Simulation summary

Cs2Cd2I5Br (I4/mmm) was studied in WC (remark: doubtful: it includes the strain energy of another functional's geometry), where its excess enthalpy over a mechanical mixture of Pm-3m CsCdBr3 and Pm-3m CsCdI3 equals 4.993 meV per atom.